Relaxed structures from a DFT study of B on C's site at the perfect 60° dislocation in C (Fd-3m)

They can include metastable forms and reference structures, such as a clean host or a free molecule. Learned potentials proposed many of the starting structures, and made any amorphous part.

The defect in the dipole's cell (BC575), relaxed in r2SCAN:
576
Lattice="12.0139 -12.4428 -0.6618 14.2418 12.4428 0.4701 0 0 10.0687" pbc="T T T"
C 15.67 -0.229 -0.067
C 17.023 0.334 -0.081
C 12.979 -10.642 0.024
C 14.507 -10.136 0.042
C 10.179 -2.403 0.029
C 14.499 -2.338 0.019
C 11.556 -1.851 -0.01
C 15.926 -1.786 0.02
C 10.148 -10.102 0.058
C 10.252 -8.561 0.098
C 14.615 -8.584 0.075
C 11.711 -8.05 0.081
C 16.133 -8.089 0.107
C 11.746 -6.506 0.091
C 16.153 -6.507 0.113
C 8.886 -6.01 0.147
C 13.198 -5.985 0.081
C 8.873 -4.509 0.131
C 13.166 -4.43 0.064
C 17.626 -4.37 0.136
C 10.27 -3.95 0.08
C 14.608 -3.898 0.063
C 7.423 -2.121 0.141
C 7.452 -6.493 0.221
C 17.641 -5.977 0.153
C 19.127 -3.815 0.184
B 19.087 -2.144 0.159
C 7.206 -0.682 0.198
C 6.018 -4.045 0.326
C 20.832 -1.655 0.317
C 4.585 -4.473 0.395
C 6.042 -2.589 0.36
C 25.501 -0.262 0.43
C 21.193 -0.126 0.372
C 22.693 0.311 0.434
C 3.33 -1.867 0.522
C 22.933 1.859 0.543
C 3.57 -0.315 0.631
C 0.76 0.254 0.635
C 5.082 0.117 0.695
C 20.217 2.578 0.705
C 20.241 4.035 0.738
C 21.675 4.464 0.67
C 5.439 1.658 0.754
C 18.807 6.484 0.844
C 19.051 0.667 0.868
C 7.202 2.148 0.905
C 18.837 2.109 0.923
C 7.14 3.773 0.884
C 8.644 4.352 0.931
C 17.386 4.499 0.933
C 8.616 5.961 0.913
C 17.373 6.001 0.918
C 10.334 1.779 1.045
C 11.761 2.332 1.046
C 16.079 2.396 1.036
C 11.653 3.891 1.002
C 15.988 3.942 0.985
C 13.094 4.422 1.001
C 13.062 5.977 0.984
C 10.107 6.495 0.952
C 14.514 6.498 0.974
C 14.55 8.043 0.984
C 10.126 8.08 0.958
C 11.645 8.575 0.99
C 16.009 8.553 0.967
C 11.755 10.128 1.023
C 16.113 10.095 1.007
C 13.282 10.634 1.041
C 9.234 -0.341 1.146
C 10.588 0.221 1.132
C 14.701 1.843 1.075
C 13.517 -0.263 1.181
C 17.857 -0.114 1.22
C 14.909 0.283 1.165
C 10.814 -10.628 1.294
C 12.301 -10.117 1.294
C 12.413 -8.569 1.328
C 13.9 -8.058 1.334
C 13.931 -6.5 1.342
C 11 -4.453 1.34
C 15.375 -4.406 1.34
C 12.418 -3.918 1.314
C 12.313 -2.362 1.268
C 16.742 -2.274 1.329
C 9.448 -1.92 1.284
C 13.719 -1.824 1.253
C 9.561 -8.037 1.377
C 9.594 -6.516 1.391
C 18.394 -6.507 1.438
C 11.027 -5.993 1.356
C 15.408 -5.981 1.357
C 8.167 -4.051 1.417
C 16.845 -3.854 1.361
C 8.13 -2.584 1.359
C 18.195 -1.65 1.368
C 6.732 -6.005 1.521
C 6.737 -4.53 1.534
C 19.876 -4.335 1.47
C 21.409 -3.823 1.543
C 21.501 -2.243 1.574
C 23.089 -1.778 1.631
C 20.505 0.521 1.584
C 3.891 -3.942 1.691
C 3.96 -2.425 1.74
C 5.364 -2.013 1.702
C 23.331 -0.233 1.681
C 24.845 0.266 1.702
C 22.279 2.41 1.837
C 7.131 -0.623 1.898
C 5.662 -0.498 1.935
C 1.42 -0.275 1.886
C 2.942 0.225 1.911
C 20.851 1.995 1.871
C 22.361 3.93 1.89
C 3.175 1.767 1.961
C 4.771 2.238 2.01
C 4.851 3.812 2.04
C 6.382 4.308 2.11
C 19.525 4.51 2.053
C 19.527 5.989 2.065
C 8.038 1.68 2.227
C 18.164 2.49 2.238
C 9.42 3.849 2.22
C 18.111 4.004 2.179
C 10.888 4.401 2.242
C 15.256 4.447 2.243
C 10.853 5.974 2.225
C 15.231 5.986 2.225
C 7.869 6.489 2.151
C 12.329 6.493 2.24
C 16.662 6.511 2.19
C 16.695 8.028 2.204
C 12.361 8.05 2.248
C 8.341 0.149 2.303
C 12.537 1.817 2.331
C 16.827 1.901 2.31
C 9.52 2.281 2.26
C 13.943 2.355 2.315
C 13.839 3.911 2.268
C 13.848 8.561 2.254
C 13.961 10.11 2.289
C 15.451 10.62 2.289
C 11.348 -0.289 2.425
C 12.738 0.254 2.41
C 17.106 0.362 2.446
C 12.978 -10.641 2.541
C 14.498 -2.335 2.539
C 11.557 -1.852 2.512
C 15.927 -1.785 2.541
C 15.713 -0.226 2.463
C 10.145 -10.103 2.571
C 14.505 -10.134 2.559
C 10.25 -8.561 2.613
C 14.615 -8.582 2.592
C 11.71 -8.051 2.597
C 16.134 -8.087 2.624
C 11.746 -6.506 2.607
C 16.153 -6.503 2.63
C 13.198 -5.985 2.598
C 13.166 -4.429 2.581
C 17.617 -4.36 2.65
C 10.271 -3.953 2.603
C 14.608 -3.898 2.58
C 10.18 -2.405 2.551
C 7.385 -2.043 2.571
C 7.45 -6.5 2.741
C 8.886 -6.016 2.673
C 17.645 -5.973 2.669
C 8.874 -4.517 2.659
C 19.116 -3.782 2.692
C 19.047 -2.146 2.677
C 6.021 -4.026 2.838
C 20.792 -1.668 2.821
C 4.587 -4.464 2.909
C 6.04 -2.552 2.862
C 25.504 -0.261 2.947
C 21.079 -0.128 2.866
C 22.666 0.313 2.935
C 3.338 -1.868 3.046
C 22.923 1.859 3.054
C 3.596 -0.322 3.164
C 5.182 0.118 3.232
C 0.758 0.254 3.153
C 20.219 2.543 3.237
C 21.673 4.455 3.19
C 5.472 1.66 3.277
C 20.238 4.016 3.261
C 7.198 2.142 3.423
C 7.142 3.772 3.404
C 17.385 4.508 3.44
C 8.616 5.959 3.431
C 17.373 6.007 3.426
C 18.809 6.491 3.358
C 18.874 2.033 3.528
C 16.076 2.4 3.55
C 11.651 3.89 3.52
C 15.987 3.946 3.497
C 8.644 4.35 3.45
C 13.093 4.422 3.519
C 13.061 5.977 3.502
C 10.107 6.494 3.47
C 14.514 6.498 3.492
C 14.55 8.043 3.503
C 10.126 8.079 3.474
C 11.646 8.574 3.508
C 16.01 8.552 3.486
C 11.76 10.127 3.541
C 16.116 10.095 3.529
C 10.541 0.22 3.638
C 10.323 1.776 3.56
C 14.7 1.845 3.588
C 11.757 2.328 3.563
C 13.284 10.633 3.559
C 9.146 -0.362 3.655
C 13.518 -0.262 3.69
C 14.907 0.282 3.675
C 10.81 -10.629 3.81
C 12.3 -10.117 3.811
C 12.412 -8.569 3.845
C 12.419 -3.919 3.832
C 12.314 -2.362 3.785
C 16.736 -2.29 3.84
C 9.428 -1.906 3.793
C 13.718 -1.825 3.769
C 17.915 -0.157 3.798
C 13.899 -8.058 3.851
C 9.564 -8.037 3.895
C 9.597 -6.52 3.909
C 13.93 -6.501 3.86
C 11.028 -5.994 3.874
C 15.407 -5.982 3.874
C 11.002 -4.454 3.857
C 15.371 -4.409 3.857
C 8.148 -4.014 3.92
C 16.839 -3.859 3.88
C 8.094 -2.5 3.861
C 18.222 -1.69 3.877
C 18.394 -6.503 3.954
C 6.733 -5.998 4.034
C 6.734 -4.52 4.045
C 19.875 -4.316 3.988
C 21.408 -3.821 4.058
C 21.49 -2.245 4.089
C 23.086 -1.776 4.138
C 3.899 -3.939 4.209
C 5.408 -2.005 4.228
C 23.319 -0.233 4.189
C 24.841 0.266 4.214
C 20.597 0.488 4.163
C 19.127 0.614 4.2
C 3.981 -2.419 4.262
C 1.417 -0.274 4.398
C 2.933 0.225 4.419
C 20.895 2.003 4.397
C 22.299 2.416 4.359
C 22.368 3.933 4.409
C 5.759 -0.532 4.513
C 3.174 1.768 4.473
C 4.772 2.242 4.523
C 4.851 3.815 4.556
C 6.382 4.311 4.626
C 19.522 4.52 4.565
C 19.527 5.995 4.578
C 18.129 2.575 4.739
C 9.418 3.845 4.738
C 18.092 4.042 4.682
C 10.852 5.973 4.742
C 15.233 5.986 4.743
C 7.866 6.495 4.662
C 16.666 6.508 4.708
C 16.7 8.028 4.722
C 8.037 1.657 4.756
C 12.538 1.817 4.847
C 16.81 1.913 4.816
C 9.518 2.272 4.779
C 13.944 2.355 4.831
C 13.84 3.911 4.785
C 10.887 4.399 4.76
C 15.258 4.446 4.76
C 12.329 6.492 4.757
C 12.36 8.05 4.766
C 13.848 8.561 4.771
C 13.961 10.11 4.806
C 15.448 10.62 4.806
C 11.347 -0.29 4.934
C 8.394 0.106 4.891
C 12.739 0.255 4.918
C 11.555 -1.851 5.025
C 15.669 -0.229 4.968
C 17.023 0.334 4.954
C 12.979 -10.642 5.059
C 10.147 -10.104 5.092
C 14.507 -10.135 5.076
C 10.251 -8.561 5.132
C 14.615 -8.583 5.109
C 11.71 -8.051 5.115
C 16.134 -8.088 5.142
C 11.746 -6.506 5.125
C 16.153 -6.503 5.147
C 13.197 -5.985 5.115
C 13.164 -4.43 5.099
C 10.27 -3.95 5.115
C 14.605 -3.9 5.098
C 10.178 -2.403 5.064
C 14.495 -2.34 5.054
C 15.923 -1.788 5.055
C 8.886 -6.01 5.181
C 17.645 -5.973 5.187
C 8.873 -4.509 5.166
C 17.616 -4.361 5.169
C 19.119 -3.782 5.215
C 19.052 -2.157 5.192
C 7.423 -2.122 5.175
C 7.206 -0.682 5.232
C 7.452 -6.493 5.255
C 20.823 -1.667 5.345
C 4.585 -4.473 5.429
C 6.018 -4.045 5.361
C 6.042 -2.589 5.394
C 21.178 -0.126 5.405
C 25.501 -0.261 5.464
C 22.69 0.306 5.468
C 3.331 -1.867 5.556
C 22.93 1.858 5.577
C 3.571 -0.315 5.665
C 5.082 0.117 5.729
C 0.761 0.254 5.67
C 20.217 2.58 5.739
C 21.675 4.464 5.704
C 5.439 1.658 5.789
C 20.241 4.036 5.773
C 19.053 0.673 5.902
C 7.202 2.148 5.939
C 7.14 3.773 5.918
C 8.614 5.964 5.947
C 18.807 6.484 5.878
C 18.836 2.112 5.958
C 11.653 3.891 6.036
C 15.988 3.943 6.018
C 8.643 4.352 5.965
C 13.094 4.422 6.035
C 17.386 4.5 5.968
C 13.062 5.977 6.018
C 17.373 6.002 5.952
C 10.107 6.495 5.987
C 14.514 6.498 6.009
C 14.55 8.043 6.019
C 10.124 8.081 5.992
C 11.645 8.575 6.025
C 16.009 8.553 6.001
C 16.114 10.095 6.041
C 10.334 1.779 6.079
C 14.701 1.843 6.109
C 11.761 2.332 6.08
C 16.079 2.397 6.07
C 11.754 10.128 6.057
C 13.283 10.634 6.075
C 9.234 -0.341 6.18
C 13.516 -0.263 6.215
C 17.862 -0.113 6.242
C 10.587 0.221 6.166
C 14.908 0.282 6.199
C 10.813 -10.629 6.328
C 12.301 -10.117 6.328
C 12.417 -3.918 6.349
C 12.312 -2.362 6.302
C 9.447 -1.921 6.319
C 13.717 -1.825 6.287
C 12.412 -8.569 6.363
C 13.9 -8.057 6.368
C 9.56 -8.037 6.412
C 9.594 -6.516 6.425
C 13.931 -6.5 6.377
C 11.026 -5.994 6.391
C 15.407 -5.981 6.392
C 11 -4.453 6.374
C 15.372 -4.407 6.375
C 16.841 -3.855 6.397
C 8.13 -2.584 6.394
C 16.738 -2.281 6.354
C 18.222 -1.668 6.372
C 18.394 -6.505 6.472
C 19.875 -4.319 6.51
C 8.167 -4.051 6.452
C 6.732 -6.005 6.556
C 6.737 -4.529 6.568
C 21.408 -3.823 6.579
C 21.489 -2.249 6.613
C 20.501 0.522 6.621
C 3.891 -3.942 6.725
C 5.364 -2.013 6.737
C 23.088 -1.777 6.661
C 23.329 -0.233 6.715
C 24.845 0.266 6.736
C 3.96 -2.425 6.774
C 7.131 -0.623 6.932
C 1.42 -0.275 6.92
C 2.942 0.225 6.945
C 20.851 1.995 6.906
C 22.278 2.41 6.872
C 22.36 3.93 6.924
C 5.662 -0.498 6.969
C 3.176 1.767 6.996
C 4.771 2.238 7.044
C 4.852 3.813 7.075
C 6.382 4.309 7.143
C 19.525 4.511 7.088
C 19.527 5.989 7.099
C 18.11 4.004 7.214
C 7.866 6.494 7.18
C 16.662 6.511 7.225
C 16.695 8.028 7.238
C 8.342 0.149 7.337
C 8.038 1.68 7.262
C 16.828 1.9 7.338
C 9.52 2.281 7.294
C 13.943 2.355 7.349
C 18.164 2.491 7.273
C 9.42 3.848 7.253
C 13.839 3.911 7.302
C 10.888 4.401 7.276
C 15.256 4.446 7.277
C 10.853 5.974 7.259
C 15.231 5.986 7.26
C 12.329 6.493 7.274
C 12.361 8.05 7.283
C 13.849 8.561 7.288
C 13.962 10.11 7.322
C 15.452 10.62 7.323
C 12.738 0.254 7.444
C 12.537 1.817 7.365
C 11.557 -1.852 7.546
C 11.348 -0.289 7.459
C 15.714 -0.226 7.494
C 17.108 0.361 7.478
C 12.978 -10.641 7.575
C 10.145 -10.103 7.605
C 14.505 -10.134 7.593
C 10.25 -8.561 7.648
C 14.615 -8.582 7.626
C 11.71 -8.051 7.631
C 11.746 -6.506 7.642
C 13.198 -5.985 7.632
C 13.166 -4.429 7.615
C 10.271 -3.953 7.637
C 14.608 -3.897 7.614
C 10.18 -2.405 7.585
C 14.498 -2.335 7.568
C 7.385 -2.043 7.605
C 15.928 -1.785 7.573
C 16.134 -8.087 7.659
C 16.153 -6.503 7.664
C 8.886 -6.016 7.707
C 17.644 -5.973 7.704
C 8.874 -4.517 7.693
C 17.617 -4.36 7.687
C 19.115 -3.782 7.733
C 19.043 -2.145 7.704
C 7.45 -6.5 7.775
C 4.587 -4.464 7.944
C 6.021 -4.026 7.872
C 6.04 -2.552 7.896
C 20.792 -1.668 7.859
C 21.079 -0.128 7.904
C 25.505 -0.261 7.981
C 22.666 0.313 7.97
C 3.338 -1.868 8.08
C 22.923 1.859 8.088
C 3.596 -0.322 8.199
C 0.758 0.254 8.186
C 21.673 4.455 8.224
C 5.182 0.118 8.266
C 5.472 1.66 8.311
C 20.219 2.542 8.272
C 20.238 4.016 8.295
C 7.142 3.772 8.438
C 18.809 6.49 8.393
C 7.198 2.141 8.457
C 15.988 3.944 8.531
C 8.644 4.35 8.481
C 17.385 4.508 8.475
C 8.616 5.958 8.463
C 13.061 5.977 8.536
C 17.373 6.007 8.46
C 10.107 6.494 8.504
C 14.514 6.498 8.526
C 14.55 8.043 8.537
C 10.126 8.079 8.511
C 11.646 8.574 8.541
C 16.01 8.552 8.52
C 10.324 1.775 8.594
C 14.701 1.844 8.622
C 18.874 2.032 8.563
C 11.757 2.328 8.597
C 16.077 2.397 8.583
C 11.651 3.889 8.554
C 13.094 4.421 8.553
C 11.76 10.127 8.574
C 16.116 10.095 8.563
C 13.284 10.633 8.591
C 9.146 -0.362 8.689
C 13.519 -0.262 8.724
C 10.542 0.22 8.672
C 14.908 0.282 8.709
C 10.81 -10.628 8.844
C 12.3 -10.117 8.845
C 12.315 -2.362 8.819
C 9.428 -1.906 8.827
C 13.72 -1.824 8.803
C 17.906 -0.155 8.817
C 12.412 -8.569 8.88
C 13.899 -8.058 8.885
C 9.565 -8.036 8.93
C 9.597 -6.52 8.943
C 13.931 -6.5 8.894
C 11.028 -5.994 8.908
C 15.407 -5.982 8.909
C 11.003 -4.454 8.891
C 15.374 -4.408 8.892
C 12.42 -3.918 8.866
C 16.843 -3.856 8.916
C 8.094 -2.5 8.895
C 16.737 -2.282 8.864
C 18.195 -1.669 8.881
C 18.394 -6.506 8.989
C 19.877 -4.333 9.029
C 8.148 -4.014 8.954
C 6.733 -5.999 9.069
C 6.734 -4.52 9.08
C 21.408 -3.822 9.095
C 21.5 -2.24 9.13
C 3.899 -3.939 9.244
C 23.088 -1.777 9.169
C 23.322 -0.233 9.223
C 24.842 0.266 9.247
C 20.599 0.487 9.201
C 19.126 0.609 9.235
C 3.981 -2.419 9.296
C 5.408 -2.005 9.262
C 1.416 -0.274 9.432
C 20.895 2.002 9.431
C 22.3 2.416 9.393
C 22.368 3.933 9.443
C 5.759 -0.532 9.548
C 2.932 0.225 9.454
C 3.174 1.768 9.507
C 4.771 2.241 9.557
C 4.851 3.814 9.59
C 19.522 4.52 9.6
C 19.527 5.995 9.612
C 18.092 4.041 9.716
C 6.382 4.311 9.66
C 7.869 6.49 9.691
C 16.666 6.507 9.743
C 8.037 1.657 9.79
C 9.518 2.273 9.813
C 18.129 2.573 9.774
C 9.418 3.845 9.771
C 13.841 3.91 9.819
C 10.887 4.399 9.794
C 15.259 4.445 9.794
C 10.852 5.973 9.777
C 15.233 5.986 9.777
C 12.329 6.492 9.791
C 12.36 8.05 9.8
C 16.699 8.028 9.756
C 13.848 8.561 9.805
C 13.96 10.11 9.839
C 15.448 10.62 9.84
C 8.394 0.106 9.925
C 12.538 1.817 9.881
C 16.81 1.91 9.85
C 13.945 2.355 9.866
C 11.348 -0.29 9.969
C 12.74 0.255 9.952
